Computed values

r2SCAN gives F₆PdTi (R3̄) a vib. free energy (50 K) of 53 meV atom⁻¹, a vib. free energy (100 K) of 51 meV atom⁻¹, a vib. free energy (200 K) of 38 meV atom⁻¹, a vib. free energy (298 K) of 17 meV atom⁻¹, a vib. free energy (600 K) of -87 meV atom⁻¹ and a vib. free energy (1000 K) of -281 meV atom⁻¹.

r2SCAN predicts that Bi₃CuZr₅ (P6₃/mcm) has a vib. free energy (50 K) of 24 meV atom⁻¹, a vib. free energy (100 K) of 19 meV atom⁻¹, a vib. free energy (200 K) of -4 meV atom⁻¹, a vib. free energy (298 K) of -38 meV atom⁻¹, a vib. free energy (600 K) of -187 meV atom⁻¹ and a vib. free energy (1000 K) of -445 meV atom⁻¹.

r2SCAN gives LiZnAsO₄·H₂O (Pna2₁) a vib. free energy (50 K) of 120 meV atom⁻¹, a vib. free energy (100 K) of 119 meV atom⁻¹, a vib. free energy (200 K) of 109 meV atom⁻¹, a vib. free energy (298 K) of 94 meV atom⁻¹, a vib. free energy (600 K) of 14 meV atom⁻¹ and a vib. free energy (1000 K) of -140 meV atom⁻¹.

r2SCAN predicts that K₂La(NO₃)₅·2H₂O (Fdd2) has a vib. free energy (50 K) of 126 meV atom⁻¹, a vib. free energy (100 K) of 123 meV atom⁻¹, a vib. free energy (200 K) of 112 meV atom⁻¹, a vib. free energy (298 K) of 94 meV atom⁻¹, a vib. free energy (600 K) of 10 meV atom⁻¹ and a vib. free energy (1000 K) of -148 meV atom⁻¹.

r2SCAN predicts that rammelsbergite (NiAs2) (Pnnm) has a vib. free energy (50 K) of 37 meV atom⁻¹, a vib. free energy (100 K) of 34 meV atom⁻¹, a vib. free energy (200 K) of 20 meV atom⁻¹, a vib. free energy (298 K) of -5 meV atom⁻¹, a vib. free energy (600 K) of -124 meV atom⁻¹ and a vib. free energy (1000 K) of -341 meV atom⁻¹.

r2SCAN+rVV10 gives BaCa₅Te₆ (C2/m) a vib. free energy (50 K) of 21 meV atom⁻¹, a vib. free energy (100 K) of 14 meV atom⁻¹, a vib. free energy (200 K) of -12 meV atom⁻¹, a vib. free energy (298 K) of -50 meV atom⁻¹, a vib. free energy (600 K) of -211 meV atom⁻¹ and a vib. free energy (1000 K) of -485 meV atom⁻¹.

r2SCAN gives LaRu2Ge2 (I4/mmm) a vib. free energy (50 K) of 31 meV atom⁻¹, a vib. free energy (100 K) of 28 meV atom⁻¹, a vib. free energy (200 K) of 9 meV atom⁻¹, a vib. free energy (298 K) of -21 meV atom⁻¹, a vib. free energy (600 K) of -154 meV atom⁻¹ and a vib. free energy (1000 K) of -390 meV atom⁻¹.

r2SCAN+rVV10 predicts that Cs2MnSe2 (Ibam) has a vib. free energy (50 K) of 17 meV atom⁻¹, a vib. free energy (100 K) of 8 meV atom⁻¹, a vib. free energy (200 K) of -24 meV atom⁻¹, a vib. free energy (298 K) of -68 meV atom⁻¹, a vib. free energy (600 K) of -248 meV atom⁻¹ and a vib. free energy (1000 K) of -545 meV atom⁻¹.

r2SCAN predicts that Au₂Lu (I4/mmm) has a vib. free energy (50 K) of 15 meV atom⁻¹, a vib. free energy (100 K) of 7 meV atom⁻¹, a vib. free energy (200 K) of -24 meV atom⁻¹, a vib. free energy (298 K) of -68 meV atom⁻¹, a vib. free energy (600 K) of -247 meV atom⁻¹ and a vib. free energy (1000 K) of -543 meV atom⁻¹.

r2SCAN predicts that Ca3GaN3 (Cmcm) has a vib. free energy (50 K) of 56 meV atom⁻¹, a vib. free energy (100 K) of 54 meV atom⁻¹, a vib. free energy (200 K) of 44 meV atom⁻¹, a vib. free energy (298 K) of 26 meV atom⁻¹, a vib. free energy (600 K) of -69 meV atom⁻¹ and a vib. free energy (1000 K) of -251 meV atom⁻¹.

r2SCAN+rVV10 gives As₂Sr₂Zn (Cmc2₁) a vib. free energy (50 K) of 23 meV atom⁻¹, a vib. free energy (100 K) of 18 meV atom⁻¹, a vib. free energy (200 K) of -6 meV atom⁻¹, a vib. free energy (298 K) of -41 meV atom⁻¹, a vib. free energy (600 K) of -193 meV atom⁻¹ and a vib. free energy (1000 K) of -454 meV atom⁻¹.

r2SCAN+rVV10 predicts that SSeTeZr (P2₁/m) has a vib. free energy (50 K) of 30 meV atom⁻¹, a vib. free energy (100 K) of 26 meV atom⁻¹, a vib. free energy (200 K) of 6 meV atom⁻¹, a vib. free energy (298 K) of -25 meV atom⁻¹, a vib. free energy (600 K) of -164 meV atom⁻¹ and a vib. free energy (1000 K) of -406 meV atom⁻¹.

r2SCAN gives Sr4N2HBr (R-3m) a vib. free energy (50 K) of 43 meV atom⁻¹, a vib. free energy (100 K) of 39 meV atom⁻¹, a vib. free energy (200 K) of 22 meV atom⁻¹, a vib. free energy (298 K) of -5 meV atom⁻¹, a vib. free energy (600 K) of -127 meV atom⁻¹ and a vib. free energy (1000 K) of -347 meV atom⁻¹.

r2SCAN+U predicts that MnO₄Rb₂ (Pnma) has a vib. free energy (50 K) of 56 meV atom⁻¹, a vib. free energy (100 K) of 51 meV atom⁻¹, a vib. free energy (200 K) of 32 meV atom⁻¹, a vib. free energy (298 K) of 4 meV atom⁻¹, a vib. free energy (600 K) of -118 meV atom⁻¹ and a vib. free energy (1000 K) of -336 meV atom⁻¹.

r2SCAN gives ordered Ga₀.₅Al₀.₅N (Pmc2₁) a vib. free energy (50 K) of 88 meV atom⁻¹, a vib. free energy (100 K) of 88 meV atom⁻¹, a vib. free energy (200 K) of 83 meV atom⁻¹, a vib. free energy (298 K) of 73 meV atom⁻¹, a vib. free energy (600 K) of 10 meV atom⁻¹ and a vib. free energy (1000 K) of -127 meV atom⁻¹.

r2SCAN predicts that xenotime-type O₄PSc has a vib. free energy (50 K) of 94 meV atom⁻¹, a vib. free energy (100 K) of 93 meV atom⁻¹, a vib. free energy (200 K) of 88 meV atom⁻¹, a vib. free energy (298 K) of 77 meV atom⁻¹, a vib. free energy (600 K) of 11 meV atom⁻¹ and a vib. free energy (1000 K) of -127 meV atom⁻¹.

r2SCAN predicts that C₄CaO₄ (I4₁/amd) has a vib. free energy (50 K) of 113 meV atom⁻¹, a vib. free energy (100 K) of 111 meV atom⁻¹, a vib. free energy (200 K) of 100 meV atom⁻¹, a vib. free energy (298 K) of 83 meV atom⁻¹, a vib. free energy (600 K) of 1 meV atom⁻¹ and a vib. free energy (1000 K) of -156 meV atom⁻¹.

r2SCAN predicts that CuMg(SO4)2 (P21/c) has a vib. free energy (50 K) of 95 meV atom⁻¹, a vib. free energy (100 K) of 94 meV atom⁻¹, a vib. free energy (200 K) of 86 meV atom⁻¹, a vib. free energy (298 K) of 72 meV atom⁻¹, a vib. free energy (600 K) of 0.0 meV atom⁻¹ and a vib. free energy (1000 K) of -147 meV atom⁻¹.

r2SCAN gives FePtSb₂Ti₂ (I4̄2d) a vib. free energy (50 K) of 35 meV atom⁻¹, a vib. free energy (100 K) of 33 meV atom⁻¹, a vib. free energy (200 K) of 17 meV atom⁻¹, a vib. free energy (298 K) of -10 meV atom⁻¹, a vib. free energy (600 K) of -132 meV atom⁻¹ and a vib. free energy (1000 K) of -355 meV atom⁻¹.

r2SCAN gives Ag₆F₁₂Ir (R3̄) a vib. free energy (50 K) of 35 meV atom⁻¹, a vib. free energy (100 K) of 30 meV atom⁻¹, a vib. free energy (200 K) of 9 meV atom⁻¹, a vib. free energy (298 K) of -22 meV atom⁻¹, a vib. free energy (600 K) of -159 meV atom⁻¹ and a vib. free energy (1000 K) of -399 meV atom⁻¹.

r2SCAN+U predicts that AlF₆Fe (R3̄) has a vib. free energy (50 K) of 63 meV atom⁻¹, a vib. free energy (100 K) of 62 meV atom⁻¹, a vib. free energy (200 K) of 54 meV atom⁻¹, a vib. free energy (298 K) of 38 meV atom⁻¹, a vib. free energy (600 K) of -48 meV atom⁻¹ and a vib. free energy (1000 K) of -219 meV atom⁻¹.

r2SCAN gives TaW₃ (Immm) a vib. free energy (50 K) of 30 meV atom⁻¹, a vib. free energy (100 K) of 27 meV atom⁻¹, a vib. free energy (200 K) of 9 meV atom⁻¹, a vib. free energy (298 K) of -19 meV atom⁻¹, a vib. free energy (600 K) of -150 meV atom⁻¹ and a vib. free energy (1000 K) of -384 meV atom⁻¹.

r2SCAN+rVV10 predicts that α-BeCl₂ has a vib. free energy (50 K) of 54 meV atom⁻¹, a vib. free energy (100 K) of 51 meV atom⁻¹, a vib. free energy (200 K) of 36 meV atom⁻¹, a vib. free energy (298 K) of 12 meV atom⁻¹, a vib. free energy (600 K) of -97 meV atom⁻¹ and a vib. free energy (1000 K) of -299 meV atom⁻¹.

r2SCAN+rVV10 gives CH₅FO₄PSc (P2₁2₁2₁) a vib. free energy (50 K) of 170 meV atom⁻¹, a vib. free energy (100 K) of 168 meV atom⁻¹, a vib. free energy (200 K) of 162 meV atom⁻¹, a vib. free energy (298 K) of 150 meV atom⁻¹, a vib. free energy (600 K) of 89 meV atom⁻¹ and a vib. free energy (1000 K) of -36 meV atom⁻¹.